Computed values

CCSD(T)//ωB97X-D3(BJ) predicts that dissociative electron capture by gaseous ICN to give CN + I⁻ (parent molecule: cyanogen iodide) (remark: not checked against measurements) has a thermochemical reaction threshold ΔE(0 K) of 0.31 eV.
B2GP-PLYP-D3(BJ)//ωB97X-D3(BJ) gives the gas-phase dissociative ionization e⁻ + Co(C2Me2)(CO)(NO) → Co(CO)(NO) + MeC≡CMe⁺ + 2 e⁻ (C2Me2: 2-butyne) (remark: not checked against measurements) a thermochemical reaction threshold ΔE(0 K) of 10.95 eV.
ωB97M-V//ωB97X-D3(BJ) predicts that the gas-phase dissociative electron attachment e⁻ + ZrCp(NMe2)2 → Zr(NMe2)2 + Cp⁻ (remark: not checked against measurements; a ground state's spin is unsure; spin-contaminated) has a thermochemical reaction threshold ΔE(0 K) of 2.72 eV.
CCSD(T)//ωB97X-D3(BJ) predicts that the gas-phase dissociative ionization e⁻ + SnHMe2 → SnMe2 + H⁺ + 2 e⁻ (remark: not checked against measurements) has a thermochemical reaction threshold ΔE(0 K) of 15.52 eV.
r2SCAN-D4//ωB97X-D3(BJ) gives the formation of the La(SH)⁺/SH⁻ ion pair in electron collisions with free La(SH)$_{2}$ molecules (remark: not checked against measurements) a thermochemical reaction threshold ΔE(0 K) of 7.18 eV.
ωB97M-V//ωB97X-D3(BJ) gives the gas-phase dissociative ionization e⁻ + SiOF(OH) → SiOF⁺ + OH + 2 e⁻ (remark: not checked against measurements) a thermochemical reaction threshold ΔE(0 K) of 15.38 eV.
CCSD(T)//ωB97X-D3(BJ) gives the gas-phase dissociative ionization e⁻ + ZnEt(NH2) → ZnEt + NH2⁺ + 2 e⁻ (remark: not checked against measurements) a thermochemical reaction threshold ΔE(0 K) of 14.81 eV.
CCSD(T)//ωB97X-D3(BJ) predicts that the gas-phase ion-pair formation e⁻ + RuEt → Ru⁻ + C2H5⁺ + e⁻ (remark: not checked against measurements; a species has a lower, rearranged form; an atom's spin-orbit lowering may be too small) has a thermochemical reaction threshold ΔE(0 K) of 9.17 eV.
ωB97M-V//ωB97X-D3(BJ) predicts that the capture of a free electron by vapor-phase Mg(O$_{2}$CH)$_{2}$ with dissociation to Mg(O$_{2}$CH)⁻ + O$_{2}$CH (remark: not checked against measurements) has a thermochemical reaction threshold ΔE(0 K) of 4.62 eV.
PBE0-D3(BJ)//ωB97X-D3(BJ) predicts that the gas-phase dissociative electron attachment e⁻ + SiH3(SiMe3) → SiH2(SiMe3)⁻ + H (remark: not checked against measurements) has a thermochemical reaction threshold ΔE(0 K) of 2.10 eV.
B2GP-PLYP-D3(BJ)//ωB97X-D3(BJ) gives the gas-phase dissociative ionization e⁻ + Mo(CO)2(NH3) → Mo(CO)(NH3) + CO⁺ + 2 e⁻ (remark: not checked against measurements; a ground state's spin is unsure) a thermochemical reaction threshold ΔE(0 K) of 16.47 eV.
CCSD(T)//ωB97X-D3(BJ) gives dissociative electron attachment to gas-phase WFCl yielding WF⁻ + Cl (remark: not checked against measurements; a ground state's spin is unsure) a thermochemical reaction threshold ΔE(0 K) of 3.48 eV.
PBE0-D3(BJ)//ωB97X-D3(BJ) predicts that the gas-phase dissociative ionization e⁻ + C2F3I → CFICF⁺ (rearranged) + F + 2 e⁻ (parent molecule: trifluoroiodoethylene) has a thermochemical reaction threshold ΔE(0 K) of 14.21 eV.
CCSD(T)//ωB97X-D3(BJ) gives the gas-phase dissociative ionization e⁻ + AlH(SiMe3) → AlH⁺ + SiMe3 + 2 e⁻ (remark: not checked against measurements) a thermochemical reaction threshold ΔE(0 K) of 9.78 eV.
ωB97M-V//ωB97X-D3(BJ) predicts that the gas-phase electron-impact dissociative ionization MoOCl$_{4}$ + e⁻ → O⁺ + MoCl$_{4}$ + 2e⁻ (remark: not checked against measurements) has a thermochemical reaction threshold ΔE(0 K) of 18.12 eV.
B2GP-PLYP-D3(BJ)//ωB97X-D3(BJ) gives the gas-phase dissociative electron attachment e⁻ + Ga(SiH3) → Ga⁻ + SiH3 (remark: not checked against measurements; an atom's spin-orbit lowering may be too small) a thermochemical reaction threshold ΔE(0 K) of 2.09 eV.